Simulation summary

## amorphous Ga-Zn oxide (Ga:Zn = 2:1), O atom (bonded to 2 Ga and 1 Zn; 2.72 Å from the defect) at an O vacancy holding one H (charge +1; as H on metal; the missing O was bonded to 3 Ga; nearest metals Ga at 1.7 Å, Ga at 2.1 Å, Ga at 3.0 Å, Ga at 3.0 Å and Zn at 3.1 Å)
r²SCAN results
remark: such values missed their lab check; a learned potential made the glass
quadrupole coupling C_Q of ¹⁷O: 4.41 MHz
field-gradient asymmetry η: 0.83

## a-GaZnO (Ga:Zn = 5:1), O atom (bonded to 3 Ga; 2.57 Å from the defect) at an O vacancy holding one H (charge -1; as H on metal; the missing O was bonded to 2 Ga and 1 Zn; nearest metals Ga at 1.4 Å, Ga at 1.8 Å, Zn at 2.8 Å, Ga at 3.2 Å and Ga at 3.3 Å)
LAK on r²SCAN geometries results
remark: such values missed their lab check; a learned potential made the glass; metals trap two of the electrons
quadrupole coupling C_Q of ¹⁷O: 6.05 MHz

## amorphous In-Zn oxide (In:Zn = 1:5), O atom (bonded to 2 In and 2 Zn; 3.59 Å from the defect) at an O vacancy holding one H (charge +1; as H on metal; the missing O was bonded to 1 In and 3 Zn; nearest metals In at 2.0 Å, Zn at 2.1 Å, Zn at 2.3 Å, Zn at 3.1 Å and Zn at 3.2 Å)
HSE06 on r²SCAN geometries results
remark: such values missed their lab check; a learned potential made the glass
quadrupole coupling C_Q of ¹⁷O: 3.94 MHz

## a-InGaZnO (In:Ga:Zn = 2:1:3), O atom (bonded to 4 Zn; 2.65 Å from the defect) at an O vacancy holding one H (charge -1; as H on metal; the missing O was bonded to 2 In and 2 Zn; nearest metals Zn at 1.5 Å, In at 1.7 Å, Zn at 2.1 Å, In at 2.5 Å and In at 3.5 Å)
r²SCAN results
remark: such values missed their lab check; a learned potential made the glass; it may ionize in a larger cell; metals trap two of the electrons, and in HSE06 such forms are almost never as stable as charge +1; the sign means little, as η is near 1
quadrupole coupling C_Q of ¹⁷O: 1.24 MHz
field-gradient asymmetry η: 0.92

## a-InGaZnO (In:Ga:Zn = 2:3:1), O atom (bonded to 2 In, 1 Ga and 1 Zn; 3.67 Å from the defect) at interstitial H (charge +1; as a hydroxyl; nearest metals Ga at 2.4 Å, Ga at 2.6 Å, In at 2.7 Å, Ga at 2.8 Å and Ga at 3.0 Å)
r²SCAN results
remark: such values missed their lab check; a learned potential made the glass
quadrupole coupling C_Q of ¹⁷O: -2.05 MHz
field-gradient asymmetry η: 0.39

## a-InGaZnO (In:Ga:Zn = 10:1:1), O atom (bonded to 3 In and 1 Ga; 3.39 Å from the defect) at an O vacancy holding one H (charge -1; as H on metal; the missing O was bonded to 4 In; nearest metals In at 2.0 Å, In at 2.0 Å, In at 2.5 Å, In at 2.5 Å and Zn at 3.4 Å)
r²SCAN results
remark: such values missed their lab check; a learned potential made the glass; it may ionize in a larger cell; metals trap two of the electrons, and in HSE06 such forms are almost never as stable as charge +1
quadrupole coupling C_Q of ¹⁷O: 1.88 MHz
field-gradient asymmetry η: 0.84

## a-GaZnO (Ga:Zn = 1:5), O atom (bonded to 1 Ga and 3 Zn at 1.84 to 2.04 Å), defect-free, quenched sample 5
r²SCAN with semicore states results
remark: such values missed their lab check; a learned potential made the glass
quadrupole coupling C_Q of ¹⁷O: 3.07 MHz

## non-crystalline Ga2O3, O atom (bonded to 3 Ga; 3.68 Å from the defect) at interstitial H (charge +1; as a hydroxyl; nearest metals Ga at 2.5 Å, Ga at 2.5 Å, Ga at 2.7 Å, Ga at 2.9 Å and Ga at 3.1 Å)
HSE06 on r²SCAN geometries results
remark: such values missed their lab check; a learned potential made the glass
quadrupole coupling C_Q of ¹⁷O: 4.86 MHz

## a-InGaZnO (In:Ga:Zn = 1:4:1), O atom (bonded to 2 In and 1 Ga; to 1 In and 2 Ga without the defect; 2.34 Å from the defect) at an O vacancy (charge +2; the missing O was bonded to 2 In and 1 Ga; nearest metals In at 2.3 Å, Ga at 2.7 Å, In at 2.8 Å, Ga at 3.1 Å and Ga at 3.3 Å)
r²SCAN results
remark: such values missed their lab check; a learned potential made the glass
quadrupole coupling C_Q of ¹⁷O: 3.99 MHz
field-gradient asymmetry η: 0.46

## a-GaZnO (Ga:Zn = 1:2), O atom (bonded to 1 Ga and 3 Zn; 3.46 Å from the defect) (the higher in coupling of 2 such) at an O vacancy holding two H (charge +2; as one H on metal and a hydroxyl; the missing O was bonded to 2 Ga and 1 Zn; nearest metals Ga at 1.9 Å, Ga at 1.9 Å, Ga at 2.9 Å, Zn at 3.0 Å and Zn at 3.3 Å)
LAK on r²SCAN geometries results
remark: such values missed their lab check; a learned potential made the glass
quadrupole coupling C_Q of ¹⁷O: -1.98 MHz

## amorphous In-Ga oxide (In:Ga = 3:1), O atom (bonded to 2 In and 1 Ga at 1.84 to 2.30 Å), defect-free, quenched sample 8
r²SCAN with semicore states results
remark: such values missed their lab check; a learned potential made the glass
quadrupole coupling C_Q of ¹⁷O: 5.11 MHz

## a-InGaO (In:Ga = 1:2), O atom (bonded to 3 In at 2.03 to 2.20 Å), defect-free, quenched sample 7
LAK on r²SCAN geometries results
remark: such values missed their lab check; a learned potential made the glass
quadrupole coupling C_Q of ¹⁷O: 5.23 MHz

## a-InGaZnO (In:Ga:Zn = 2:1:2), O atom (bonded to 2 In and 1 Ga at 1.82 to 2.18 Å), defect-free, quenched sample 6
LAK on r²SCAN geometries results
remark: such values missed their lab check; a learned potential made the glass
quadrupole coupling C_Q of ¹⁷O: 4.29 MHz

## a-InGaO (In:Ga = 1:5), O atom (bonded to 1 In and 2 Ga; 4.00 Å from the defect) at an O vacancy (charge 0; the missing O was bonded to 3 Ga; nearest metals Ga at 1.4 Å, Ga at 1.7 Å, Ga at 2.1 Å, Ga at 3.1 Å and Ga at 3.6 Å)
HSE06 on r²SCAN geometries results
remark: such values missed their lab check; a learned potential made the glass
quadrupole coupling C_Q of ¹⁷O: 4.91 MHz

## amorphous In-Ga oxide (In:Ga = 1:1), O atom (bonded to 2 In and 2 Ga; 2.85 Å from the defect) at an O vacancy (charge +2; the missing O was bonded to 3 In and 1 Ga; nearest metals In at 2.4 Å, In at 2.4 Å, Ga at 2.5 Å, In at 2.6 Å and Ga at 3.1 Å)
HSE06 on r²SCAN geometries results
remark: such values missed their lab check; a learned potential made the glass; includes a lasting rearrangement of the glass
quadrupole coupling C_Q of ¹⁷O: 1.98 MHz

## amorphous In-Zn oxide (In:Zn = 1:2), O atom (bonded to 1 In and 3 Zn at 1.98 to 2.15 Å), defect-free, quenched sample 4
LAK on r²SCAN geometries results
remark: such values missed their lab check; a learned potential made the glass
quadrupole coupling C_Q of ¹⁷O: -1.76 MHz